Computed values

Formula  System  Method  Remark  Result
non-crystalline In–Ga–Zn oxide with [In]:[Ga]:[Zn] = 1:3:2  metal atom (of those within 4 Å) whose 1s level changes most at interstitial H (charge +1)  r²SCAN  such values missed their lab check; a learned potential made the glass  size of the quadrupole coupling C_Q of ⁷¹Ga (highest of 8 sites where that is Ga) 35.4 MHz; scatter (1σ) of the size of the quadrupole coupling C_Q of ⁷¹Ga (over 8 sites where that is Ga) 9.6 MHz
non-crystalline In–Ga–Zn oxide with [In]:[Ga]:[Zn] = 2:1:1  nearest metal to an H on metal at interstitial H (charge -1)  LAK on r²SCAN geometries  such values missed their lab check; a learned potential made the glass; some sites include a lasting rearrangement of the glass; most sites probably have a lower form  size of the quadrupole coupling C_Q of ⁷¹Ga (highest of 7 sites where that is Ga) 29.0 MHz; scatter (1σ) of the size of the quadrupole coupling C_Q of ⁷¹Ga (over 7 sites where that is Ga) 9.6 MHz; size of the quadrupole coupling C_Q of ⁷¹Ga (mean over the 3 sites where it's bonded to 3 O and 1 H) 23.7 MHz; size of the quadrupole coupling C_Q of ⁷¹Ga (mean over the 4 sites where it's bonded to 4 O and 1 H) 10.5 MHz